Relaxed structures from a DFT study of interstitial Ti at the 90° Shockley partial in Si (Fd-3m)

They can include metastable forms and reference structures, such as a clean host or a free molecule. Learned potentials proposed many of the starting structures, and made any amorphous part.

The defect in the dipole's cell (Si576Ti, charge +1, net moment 3 μB), relaxed in r2SCAN:
577
Lattice="18.8433 -18.9121 -0.0004 21.0148 18.9121 -0.0003 0 0 15.3992" pbc="T T T"
Si 16.46 -12.985 0.047
Si 23.083 -12.992 0.045
Si 18.675 -12.199 0.04
Si 25.256 -12.159 0.036
Si 11.937 -9.83 0.031
Si 14.176 -9.038 -0.001
Si 9.706 -5.784 0.048
Si 30.769 3.458 0.003
Si 30.732 5.848 0.039
Si 32.966 6.689 0.044
Si 26.257 9.059 0.004
Si 28.494 9.863 0.032
Si 15.169 12.169 0.036
Si 21.754 12.212 0.041
Si 17.342 13 0.044
Si 21.009 -16.151 0.104
Si 16.566 -15.344 0.091
Si 7.475 -6.65 0.053
Si 9.695 -3.368 0.069
Si 31.778 -2.884 0.126
Si 5.067 -2.747 0.111
Si 35.371 2.757 0.09
Si 8.647 2.897 0.128
Si 4.341 3.568 0.103
Si 23.969 13 0.051
Si 17.244 15.353 0.099
Si 23.871 15.359 0.095
Si 19.42 16.161 0.104
Si 37.953 -0.393 0.193
Si 2.482 0.404 0.197
Si 4.739 -0.391 0.263
Si 35.697 0.404 0.25
Si 31.339 -0.586 0.495
Si 9.089 0.619 0.534
Si 29.038 -0.73 1.419
Si 11.36 0.629 1.422
Si 15.742 -0.395 1.688
Si 24.653 0.401 1.691
Si 26.363 -5.939 1.845
Si 26.406 -3.602 1.809
Si 13.148 -3.471 1.823
Si 19.895 -3.543 1.824
Si 28.636 -2.982 1.814
Si 15.448 -2.74 1.817
Si 22.13 -2.739 1.815
Si 22.397 -0.39 1.751
Si 18.004 0.396 1.75
Ti 29.556 1.7 1.774
Si 18.283 2.745 1.812
Si 24.958 2.739 1.814
Si 11.776 2.91 1.782
Si 27.25 3.487 1.821
Si 13.99 3.596 1.8
Si 20.518 3.552 1.824
Si 14.053 5.934 1.84
Si 15.296 -9.832 1.929
Si 21.945 -9.846 1.917
Si 28.52 -9.798 1.864
Si 17.528 -9.053 1.917
Si 24.141 -9.043 1.906
Si 30.739 -6.789 1.86
Si 17.558 -6.69 1.874
Si 24.157 -6.701 1.866
Si 13.086 -5.851 1.879
Si 19.791 -5.901 1.865
Si 20.629 5.911 1.865
Si 27.349 5.868 1.887
Si 16.258 6.704 1.863
Si 22.861 6.703 1.875
Si 9.686 6.797 1.859
Si 16.281 9.048 1.905
Si 22.897 9.066 1.918
Si 11.904 9.806 1.864
Si 18.477 9.854 1.916
Si 25.129 9.851 1.931
Si 17.698 -16.142 2.025
Si 19.895 -15.348 2.02
Si 13.095 -12.997 1.979
Si 19.787 -12.993 1.971
Si 15.326 -12.203 1.967
Si 21.984 -12.2 1.963
Si 10.817 -9.018 1.959
Si 10.828 -6.614 1.961
Si 32.916 -5.979 1.964
Si 6.318 -5.883 1.984
Si 32.856 -3.646 2.039
Si 6.245 -3.511 2.023
Si 34.989 -2.761 2.033
Si 8.465 -2.647 2.03
Si 32.008 2.688 2.038
Si 5.439 2.769 2.038
Si 34.225 3.545 2.01
Si 7.567 3.66 2.041
Si 7.508 5.992 1.967
Si 29.6 6.643 1.958
Si 29.611 9.046 1.959
Si 18.441 12.208 1.963
Si 25.106 12.221 1.97
Si 20.639 13.003 1.972
Si 20.535 15.359 2.021
Si 22.732 16.152 2.028
Si 1.412 -0.4 2.115
Si 39.019 0.411 2.113
Si 34.632 -0.413 2.196
Si 5.805 0.422 2.212
Si 8.086 -0.31 2.393
Si 32.336 0.315 2.393
Si 12.373 -0.303 3.417
Si 27.949 0.272 3.489
Si 25.683 -0.413 3.605
Si 14.667 0.406 3.588
Si 16.549 -3.538 3.748
Si 23.185 -3.541 3.746
Si 18.811 -2.751 3.746
Si 25.404 -2.757 3.729
Si 12.025 -2.644 3.74
Si 19.077 -0.4 3.682
Si 21.331 0.409 3.686
Si 14.997 2.749 3.716
Si 21.604 2.76 3.744
Si 17.219 3.54 3.74
Si 23.866 3.552 3.746
Si 10.773 3.758 3.733
Si 18.637 -9.842 3.847
Si 25.224 -9.827 3.837
Si 20.852 -9.052 3.837
Si 27.421 -9.054 3.792
Si 14.17 -9.046 3.85
Si 14.197 -6.665 3.808
Si 20.878 -6.694 3.796
Si 27.422 -6.735 3.775
Si 29.645 -6.07 3.78
Si 16.452 -5.901 3.794
Si 23.092 -5.895 3.786
Si 29.66 -3.767 3.771
Si 28.329 2.649 3.809
Si 17.323 5.897 3.783
Si 23.97 5.914 3.794
Si 10.78 6.063 3.772
Si 12.999 6.739 3.77
Si 19.537 6.701 3.794
Si 26.223 6.682 3.81
Si 13.002 9.059 3.791
Si 19.57 9.059 3.836
Si 15.198 9.836 3.834
Si 21.785 9.853 3.848
Si 16.562 -15.346 3.942
Si 16.458 -12.987 3.899
Si 23.083 -12.992 3.895
Si 18.673 -12.201 3.89
Si 25.256 -12.16 3.886
Si 11.929 -9.845 3.883
Si 7.475 -6.65 3.903
Si 9.706 -5.783 3.898
Si 9.695 -3.368 3.919
Si 30.732 3.383 3.936
Si 30.715 5.802 3.887
Si 32.95 6.666 3.902
Si 26.256 9.063 3.851
Si 28.494 9.864 3.884
Si 15.168 12.17 3.884
Si 21.754 12.213 3.891
Si 17.341 13.002 3.893
Si 23.968 13 3.9
Si 23.871 15.36 3.945
Si 21.008 -16.152 3.954
Si 31.779 -2.885 3.978
Si 5.067 -2.747 3.961
Si 37.944 -0.394 4.041
Si 2.482 0.403 4.046
Si 35.365 2.757 3.963
Si 8.648 2.897 3.978
Si 4.341 3.568 3.953
Si 17.243 15.354 3.951
Si 19.419 16.161 3.953
Si 4.739 -0.391 4.113
Si 35.683 0.402 4.108
Si 31.319 -0.608 4.381
Si 9.09 0.619 4.383
Si 29.056 -0.628 5.298
Si 11.36 0.629 5.272
Si 15.742 -0.395 5.538
Si 22.394 -0.389 5.61
Si 18.004 0.396 5.601
Si 24.65 0.402 5.561
Si 11.776 2.91 5.632
Si 13.99 3.596 5.649
Si 28.52 -9.8 5.714
Si 30.741 -6.796 5.716
Si 17.557 -6.691 5.725
Si 24.16 -6.697 5.716
Si 13.085 -5.852 5.729
Si 19.789 -5.902 5.716
Si 26.366 -5.931 5.695
Si 26.424 -3.593 5.659
Si 13.148 -3.471 5.673
Si 19.894 -3.543 5.676
Si 28.639 -2.909 5.654
Si 15.448 -2.74 5.667
Si 22.128 -2.739 5.668
Si 18.284 2.745 5.661
Si 24.951 2.747 5.67
Si 27.242 3.509 5.725
Si 20.52 3.552 5.674
Si 14.053 5.934 5.69
Si 20.629 5.911 5.714
Si 27.338 5.886 5.735
Si 16.258 6.704 5.712
Si 22.862 6.703 5.724
Si 9.686 6.796 5.709
Si 11.905 9.801 5.716
Si 13.093 -13.014 5.832
Si 19.787 -12.993 5.821
Si 15.32 -12.207 5.817
Si 21.985 -12.199 5.813
Si 15.294 -9.836 5.779
Si 21.946 -9.845 5.767
Si 17.526 -9.054 5.767
Si 10.816 -9.02 5.809
Si 24.142 -9.041 5.757
Si 10.828 -6.616 5.81
Si 32.916 -5.982 5.815
Si 6.318 -5.883 5.833
Si 7.508 5.991 5.817
Si 29.601 6.632 5.809
Si 16.281 9.048 5.754
Si 29.612 9.039 5.807
Si 22.897 9.066 5.767
Si 18.476 9.855 5.766
Si 25.129 9.85 5.781
Si 18.441 12.209 5.812
Si 25.106 12.221 5.819
Si 20.638 13.004 5.821
Si 17.697 -16.142 5.876
Si 19.894 -15.348 5.87
Si 32.859 -3.649 5.891
Si 6.245 -3.511 5.872
Si 34.989 -2.762 5.887
Si 8.465 -2.647 5.88
Si 31.972 2.644 5.881
Si 5.439 2.769 5.888
Si 34.186 3.528 5.87
Si 7.568 3.66 5.89
Si 20.534 15.359 5.871
Si 22.731 16.153 5.877
Si 1.409 -0.4 5.963
Si 39.014 0.41 5.96
Si 34.621 -0.417 6.056
Si 5.806 0.422 6.061
Si 8.086 -0.31 6.243
Si 32.338 0.309 6.24
Si 12.374 -0.303 7.267
Si 28.042 0.308 7.288
Si 25.748 -0.401 7.448
Si 14.668 0.406 7.439
Si 19.075 -0.399 7.535
Si 21.328 0.409 7.541
Si 27.422 -9.053 7.641
Si 20.882 -6.691 7.645
Si 27.424 -6.733 7.624
Si 29.643 -6.059 7.626
Si 16.452 -5.901 7.644
Si 23.097 -5.889 7.636
Si 29.651 -3.755 7.597
Si 16.549 -3.538 7.599
Si 23.197 -3.533 7.595
Si 18.81 -2.751 7.597
Si 25.419 -2.743 7.575
Si 12.024 -2.645 7.59
Si 28.408 2.648 7.6
Si 14.997 2.749 7.566
Si 21.601 2.76 7.597
Si 17.218 3.54 7.59
Si 23.861 3.552 7.604
Si 10.773 3.757 7.583
Si 17.323 5.897 7.632
Si 23.967 5.915 7.646
Si 10.78 6.062 7.622
Si 12.999 6.738 7.621
Si 19.538 6.701 7.644
Si 13.003 9.057 7.643
Si 16.458 -12.987 7.748
Si 23.083 -12.992 7.744
Si 18.673 -12.2 7.74
Si 25.256 -12.16 7.736
Si 11.931 -9.844 7.733
Si 18.638 -9.841 7.697
Si 25.225 -9.827 7.686
Si 14.17 -9.045 7.7
Si 20.853 -9.049 7.687
Si 14.197 -6.665 7.658
Si 9.706 -5.784 7.747
Si 30.723 5.799 7.744
Si 26.22 6.685 7.666
Si 19.57 9.059 7.686
Si 26.254 9.065 7.702
Si 15.198 9.834 7.685
Si 21.785 9.852 7.697
Si 28.495 9.861 7.732
Si 15.17 12.168 7.735
Si 21.753 12.212 7.74
Si 17.342 13.001 7.744
Si 23.968 13 7.749
Si 21.009 -16.152 7.802
Si 16.56 -15.346 7.792
Si 7.475 -6.652 7.752
Si 9.695 -3.368 7.768
Si 31.777 -2.89 7.829
Si 5.066 -2.746 7.81
Si 35.364 2.758 7.806
Si 8.647 2.897 7.828
Si 30.734 3.383 7.761
Si 4.341 3.568 7.802
Si 32.952 6.669 7.751
Si 17.245 15.353 7.802
Si 23.87 15.36 7.794
Si 19.42 16.162 7.804
Si 37.947 -0.393 7.892
Si 2.481 0.403 7.894
Si 4.738 -0.391 7.961
Si 35.689 0.402 7.955
Si 31.333 -0.613 8.234
Si 9.09 0.619 8.233
Si 29.067 -0.622 9.137
Si 11.359 0.629 9.122
Si 15.742 -0.395 9.389
Si 24.676 0.404 9.397
Si 26.369 -5.927 9.543
Si 26.431 -3.589 9.505
Si 13.148 -3.471 9.523
Si 19.898 -3.541 9.525
Si 28.646 -2.903 9.492
Si 15.448 -2.74 9.517
Si 22.134 -2.736 9.516
Si 22.413 -0.387 9.454
Si 18.003 0.396 9.454
Si 18.281 2.745 9.512
Si 24.971 2.749 9.516
Si 11.776 2.91 9.482
Si 27.271 3.487 9.521
Si 13.99 3.595 9.499
Si 20.516 3.552 9.524
Si 14.054 5.933 9.541
Si 15.296 -9.835 9.629
Si 21.947 -9.844 9.616
Si 28.52 -9.799 9.564
Si 17.528 -9.052 9.617
Si 24.143 -9.038 9.606
Si 30.739 -6.789 9.563
Si 17.559 -6.69 9.574
Si 24.163 -6.695 9.565
Si 13.085 -5.851 9.578
Si 19.792 -5.9 9.565
Si 20.628 5.911 9.565
Si 27.341 5.868 9.58
Si 16.259 6.704 9.562
Si 22.861 6.704 9.575
Si 9.686 6.797 9.559
Si 16.281 9.048 9.605
Si 22.897 9.067 9.617
Si 11.904 9.806 9.565
Si 18.477 9.854 9.616
Si 25.127 9.853 9.631
Si 17.701 -16.141 9.723
Si 19.897 -15.347 9.719
Si 13.096 -13.012 9.679
Si 19.788 -12.992 9.67
Si 15.322 -12.205 9.667
Si 21.986 -12.198 9.662
Si 10.816 -9.02 9.658
Si 10.827 -6.616 9.66
Si 32.918 -5.984 9.666
Si 6.317 -5.883 9.682
Si 32.861 -3.653 9.739
Si 6.244 -3.511 9.721
Si 34.989 -2.759 9.735
Si 8.465 -2.646 9.729
Si 31.968 2.659 9.719
Si 5.438 2.769 9.738
Si 34.187 3.528 9.715
Si 7.567 3.66 9.74
Si 7.508 5.991 9.667
Si 29.599 6.634 9.656
Si 29.611 9.039 9.657
Si 18.442 12.207 9.662
Si 25.105 12.223 9.669
Si 20.639 13.003 9.672
Si 20.535 15.359 9.72
Si 22.732 16.152 9.728
Si 1.413 -0.4 9.812
Si 39.021 0.411 9.808
Si 34.626 -0.412 9.905
Si 5.805 0.422 9.911
Si 8.085 -0.31 10.092
Si 32.348 0.323 10.084
Si 12.372 -0.303 11.117
Si 28.054 0.309 11.133
Si 25.758 -0.399 11.295
Si 14.665 0.406 11.288
Si 29.652 -3.746 11.441
Si 16.551 -3.537 11.448
Si 23.201 -3.531 11.444
Si 18.813 -2.75 11.446
Si 25.424 -2.741 11.421
Si 12.024 -2.644 11.439
Si 19.084 -0.399 11.384
Si 21.341 0.408 11.386
Si 14.996 2.749 11.416
Si 28.413 2.651 11.424
Si 21.603 2.76 11.444
Si 17.217 3.541 11.441
Si 23.862 3.551 11.441
Si 10.773 3.757 11.433
Si 18.64 -9.839 11.546
Si 25.226 -9.825 11.536
Si 27.422 -9.05 11.491
Si 14.172 -9.043 11.549
Si 20.855 -9.047 11.536
Si 14.199 -6.663 11.507
Si 20.884 -6.689 11.495
Si 27.425 -6.73 11.472
Si 29.644 -6.052 11.475
Si 16.453 -5.899 11.494
Si 23.099 -5.887 11.484
Si 17.323 5.897 11.483
Si 23.969 5.914 11.495
Si 10.78 6.062 11.471
Si 12.999 6.738 11.47
Si 19.537 6.701 11.494
Si 26.222 6.685 11.505
Si 13.002 9.058 11.491
Si 19.571 9.059 11.536
Si 26.255 9.065 11.55
Si 15.199 9.834 11.535
Si 21.785 9.853 11.548
Si 16.566 -15.344 11.638
Si 16.461 -12.985 11.596
Si 23.084 -12.991 11.594
Si 18.676 -12.199 11.589
Si 25.256 -12.159 11.586
Si 11.933 -9.841 11.581
Si 7.474 -6.649 11.601
Si 9.705 -5.783 11.596
Si 9.695 -3.368 11.618
Si 35.373 2.761 11.647
Si 30.738 3.389 11.605
Si 30.725 5.805 11.591
Si 32.955 6.672 11.596
Si 28.494 9.866 11.579
Si 15.17 12.167 11.585
Si 21.754 12.212 11.591
Si 17.343 13 11.593
Si 23.969 12.999 11.601
Si 17.245 15.352 11.649
Si 23.871 15.359 11.645
Si 21.009 -16.151 11.652
Si 31.781 -2.889 11.675
Si 5.067 -2.747 11.66
Si 37.955 -0.393 11.739
Si 2.482 0.404 11.745
Si 8.647 2.897 11.677
Si 4.342 3.568 11.652
Si 19.421 16.161 11.653
Si 4.739 -0.392 11.812
Si 35.703 0.407 11.798
Si 31.35 -0.608 12.074
Si 9.089 0.619 12.083
Si 29.088 -0.614 12.985
Si 11.359 0.629 12.972
Si 15.742 -0.395 13.237
Si 24.687 0.399 13.247
Si 28.647 -2.894 13.339
Si 22.419 -0.389 13.306
Si 18.003 0.396 13.299
Si 11.775 2.91 13.332
Si 27.238 3.509 13.311
Si 13.99 3.596 13.349
Si 28.52 -9.799 13.413
Si 30.74 -6.79 13.409
Si 17.56 -6.689 13.424
Si 24.164 -6.693 13.414
Si 19.793 -5.899 13.415
Si 26.37 -5.924 13.392
Si 13.086 -5.849 13.427
Si 26.433 -3.584 13.353
Si 13.148 -3.47 13.372
Si 19.899 -3.541 13.375
Si 15.448 -2.739 13.366
Si 22.136 -2.737 13.365
Si 18.283 2.745 13.361
Si 24.951 2.745 13.364
Si 20.518 3.552 13.373
Si 14.053 5.934 13.39
Si 20.63 5.911 13.415
Si 27.341 5.886 13.428
Si 16.258 6.704 13.413
Si 22.862 6.703 13.425
Si 9.686 6.797 13.408
Si 11.904 9.806 13.414
Si 13.1 -13.006 13.525
Si 19.788 -12.992 13.52
Si 15.326 -12.202 13.515
Si 21.986 -12.197 13.513
Si 15.298 -9.832 13.477
Si 21.948 -9.843 13.466
Si 17.529 -9.051 13.466
Si 10.817 -9.015 13.506
Si 24.144 -9.037 13.456
Si 10.828 -6.613 13.509
Si 32.918 -5.983 13.515
Si 6.318 -5.884 13.533
Si 31.989 2.657 13.548
Si 7.508 5.991 13.516
Si 29.601 6.648 13.497
Si 16.281 9.048 13.455
Si 29.611 9.049 13.504
Si 22.898 9.066 13.468
Si 25.13 9.847 13.482
Si 18.477 9.854 13.466
Si 18.442 12.208 13.512
Si 25.107 12.219 13.52
Si 20.639 13.003 13.522
Si 17.7 -16.141 13.572
Si 19.896 -15.347 13.569
Si 32.861 -3.651 13.587
Si 6.244 -3.512 13.572
Si 34.991 -2.76 13.583
Si 8.465 -2.647 13.58
Si 5.439 2.769 13.588
Si 34.2 3.535 13.555
Si 7.567 3.66 13.59
Si 20.535 15.359 13.57
Si 22.732 16.153 13.578
Si 1.413 -0.399 13.664
Si 34.643 -0.411 13.744
Si 39.02 0.411 13.66
Si 5.805 0.422 13.761
Si 8.085 -0.31 13.943
Si 32.373 0.326 13.919
Si 12.373 -0.303 14.967
Si 28.064 0.318 14.977
Si 14.667 0.406 15.137
Si 19.078 -0.399 15.23
Si 25.759 -0.393 15.16
Si 21.332 0.409 15.23
Si 28.381 2.734 15.211
Si 27.422 -9.051 15.34
Si 20.884 -6.689 15.344
Si 27.423 -6.731 15.321
Si 29.644 -6.058 15.322
Si 16.454 -5.898 15.343
Si 23.099 -5.887 15.334
Si 29.654 -3.751 15.282
Si 16.551 -3.536 15.297
Si 23.201 -3.53 15.294
Si 18.812 -2.75 15.294
Si 25.426 -2.739 15.27
Si 12.024 -2.644 15.289
Si 14.996 2.749 15.266
Si 21.602 2.759 15.294
Si 17.218 3.54 15.29
Si 23.863 3.552 15.297
Si 10.773 3.758 15.283
Si 17.323 5.896 15.332
Si 23.969 5.913 15.345
Si 10.779 6.062 15.321
Si 12.998 6.739 15.32
Si 19.537 6.701 15.344
Si 13.002 9.059 15.34
Si 18.64 -9.839 15.396
Si 25.225 -9.826 15.385
Si 20.854 -9.048 15.386
Si 14.201 -6.659 15.357
Si 26.225 6.675 15.365
Si 19.571 9.059 15.386
Si 15.198 9.835 15.385
Si 21.785 9.852 15.397
